Calculated properties

ordered HgS0.5Se0.5 [No. 8], (010)-oriented surface, 10.6 Å film by GGA-PBE (remark: doubtful: it includes the strain energy of another functional's geometry) -> E_surf 0.10 J m⁻²
CuAuTe [No. 63], (010)-oriented surface, 17.7 Å film by GGA-PBEsol -> E_surf 0.28 J m⁻²
scheelite-type rubidium pertechnetate, (001)-oriented surface, 13.1 Å film by GGA-PBEsol -> E_surf 0.13 J m⁻²
B20 nickel monosilicide, (001)-oriented surface, 6.7 Å film by r²SCAN (remark: doubtful: it includes the strain energy of another functional's geometry) -> E_surf 0.97 J m⁻²
MoCo2B4 [Immm], (001) surface, 6.2 Å film by MACE-MPA-0 (machine-learned potential) -> E_surf 2.46 J m⁻²
2H-CuGaO2 [P63/mmc], (11-20) surface, 5.9 Å film by MACE-MPA-0 (machine-learned potential) -> E_surf 0.82 J m⁻²
Y2BiO2 [No. 139], (101)-oriented surface, 11.1 Å film by GGA-PBEsol -> E_surf 0.98 J m⁻²
LaCuOSe [P4/nmm], (100) surface, 4.1 Å film by rVV10 (remark: doubtful: it includes the strain energy of another functional's geometry) -> E_surf 0.82 J m⁻²
ordered Sc0.5In0.5N [No. 156], (11-20)-oriented surface, 8.9 Å film by GGA-PBE -> E_surf 1.39 J m⁻²
cubic BAs [F-43m], (110) surface, 15.3 Å film by SevenNet-l3i5 (machine-learned potential) -> E_surf 1.01 J m⁻²
HfTa2C3 [No. 164], (10-10)-oriented surface, 8.3 Å film by SevenNet-0 (machine-learned potential) -> E_surf 3.41 J m⁻²
TaTiO4 [No. 65], (010)-oriented surface, 10.2 Å film by GGA-PBE -> E_surf 0.45 J m⁻²